Computed values

layer of Al adatoms on the (111) surface of Ni, 0.85 nm² surface supercell by rev-vdW-DF2 (remark: at best metastable in rev-vdW-DF2; lies above a mixture of thinner and denser layers in rev-vdW-DF2) → φ (coverage 16.5 nm⁻²) 4.44 eV
initially bare Ir(111), after adsorbing 5.2 S per nm², 0.76 nm² cell by RPBE//r²SCAN+rVV10 (remark: r2SCAN+rVV10 missed its lab check on level shifts) → E_vac − EF 4.87 eV, ΔΦ relative to the unmodified surface -0.49 eV
surface-bound CH₃ on the mixed Si/Ti-terminated (0001) plane of Ti₅Si₃, 1.44 nm² surface supercell by rev-vdW-DF2 (remark: the surface itself rearranges; at best metastable in rev-vdW-DF2) → φ (coverage 11.1 nm⁻²) 3.74 eV, mean net charge per adsorbate from Bader analysis, coverage 11.1 per nm² -0.66 e
overlayer of PF₃ on Si-terminated CoSi₂(111), 1.12 nm² surface supercell by rev-vdW-DF2 → φ (coverage 0.9 nm⁻²) 5.24 eV, mean net charge per adsorbate from Bader analysis, coverage 0.9 per nm² -0.12 e, φ (coverage 1.8 nm⁻²) 5.28 eV, mean net charge per adsorbate from Bader analysis, coverage 1.8 per nm² -0.11 e, φ (coverage 2.7 nm⁻²) 5.29 eV, mean net charge per adsorbate from Bader analysis, coverage 2.7 per nm² -0.10 e
initially clean Pt(111) after adsorption of 1.2 O atoms per nm², surface unit cell of 0.80 nm² by RPBE//r²SCAN+rVV10 (remark: r2SCAN+rVV10 missed its lab check on level shifts; r2SCAN+rVV10's magnetism here may be an artefact) → E_vac − EF 5.54 eV, ΔΦ relative to the unmodified surface 0.04 eV
initially clean W(110) after adsorption of 10.6 F atoms per nm², surface unit cell of 0.85 nm² by r²SCAN+rVV10 (remark: this method missed its lab check on level shifts) → E_vac − EF 5.62 eV, ΔΦ relative to the unmodified surface 0.69 eV
Si adatom layer on Si-terminated NbSi₂(101̄2), 1.53 nm² surface supercell by rev-vdW-DF2 → φ (coverage 0.7 nm⁻²) 5.04 eV, mean net charge per adsorbate from Bader analysis, coverage 0.7 per nm² 0.04 e, φ (coverage 7.8 nm⁻²) 4.78 eV, mean net charge per adsorbate from Bader analysis, coverage 7.8 per nm² -0.09 e, φ (coverage 9.8 nm⁻²) 4.77 eV, mean net charge per adsorbate from Bader analysis, coverage 9.8 per nm² -0.04 e
cubic NiAl (nickel monoaluminide) (Pm3̄m, no. 221), isolated 1.82 nm thick (110) slab, 9 atomic planes, ordered array of 8.6 N adatoms per nm² on the upper surface by PBEsol on rescaled r²SCAN geometries (remark: this method missed its lab check on elements' work functions) → average work function of the top and bottom surfaces 5.33 eV
cubic Mo (molybdenum) (Im3̄m, no. 229), isolated 2.9 nm thick (110) slab, 13-layer slab by r²SCAN (remark: this method missed its lab check on elements' work functions) → electron work function 4.59 eV
orthorhombic NiSi (nickel monosilicide) (Pnma, no. 62), free-standing [001] nanowire (d = 1.26 nm), modeled as a periodic Ni₂₉Si₂₉ cell of 58 atoms by r²SCAN (remark: this method missed its lab check on elements' work functions; partly reconstructed from the ideal cut) → electron work function 4.59 eV
Fe grown pseudomorphically on Cu(111), θ = 2 ML by r²SCAN+rVV10 → work function, φ 5.19 eV, minimum first-layer–substrate Cu distance 2.56 angstrom, Bader atomic charge averaged over the first layer 0.10 e, abs(ms) per atom in the topmost layer, Hirshfeld partitioning 2.82 μ_B, surface d-band center vs. EF, top layer -1.10 eV
NO-covered Si-terminated (101̄1) surface of hexagonal MoSi₂, 1.07 nm² surface supercell by rev-vdW-DF2 (remark: the surface itself rearranges; at best metastable in rev-vdW-DF2) → φ (coverage 4.7 nm⁻²) 5.62 eV, mean net charge per adsorbate from Bader analysis, coverage 4.7 per nm² -2.16 e, φ (coverage 6.6 nm⁻²) 6.15 eV, mean net charge per adsorbate from Bader analysis, coverage 6.6 per nm² -2.06 e, φ (coverage 7.5 nm⁻²) 6.42 eV, mean net charge per adsorbate from Bader analysis, coverage 7.5 per nm² -1.95 e